When Sc6Ag4AlIn (I4/mmm) is calculated with PET-OMat-S (machine-learned potential), the bulk modulus B is 76 GPa.
We ran GGA-PBEsol on tetragonal Ta2CuAl (No. 139) and found that its bulk modulus B is 179 GPa.
When orthorhombic Y2RhGe (No. 38) is calculated with PET-OMAD-S (machine-learned potential), the bulk modulus B is 91 GPa.
When trigonal Sr2GeSe3 (No. 164) is calculated with PET-OMat-S (machine-learned potential), the bulk modulus B is 45 GPa.
When tetragonal LaAg2Al2 (No. 139) is calculated with GGA-PBEsol, the bulk modulus B is 84 GPa.
When V2Ni2GeSi (P4mm) is calculated with GGA-PBEsol, the bulk modulus B is 200 GPa.
When monoclinic HfV3S3Se5 (No. 6) is calculated with rVV10, the bulk modulus B is 39 GPa.
We ran GGA-PBEsol on orthorhombic B4NP2As (No. 25) and found that its bulk modulus B is 184 GPa.
We ran GGA-PBEsol on tetragonal MgCdGe2As4 (No. 82) and found that its bulk modulus B is 59 GPa.
We ran MACE-MPA-0 (machine-learned potential) on trigonal Nb2Os (No. 164) and found that its bulk modulus B is 274 GPa.
When orthorhombic GaAl2As3 (No. 21) is calculated with LDA, the bulk modulus B is 76 GPa.
When tetragonal La3Si2N3O4 (No. 119) is calculated with MACE-MPA-0 (machine-learned potential), the bulk modulus B is 176 GPa.
When tetragonal La2Rh2AlSi (No. 99) is calculated with HSE06, the bulk modulus B is 66 GPa.
When orthorhombic Ga2Al2N3P (No. 35) is calculated with GGA-PBEsol, the bulk modulus B is 151 GPa.
When CaMg2Pt3 (P4/mmm) is calculated with GGA-PBEsol, the bulk modulus B is 117 GPa.
When trigonal GaAl5N4P2 (No. 156) is calculated with PET-MAD-S 1.6 (machine-learned potential), the bulk modulus B is 147 GPa.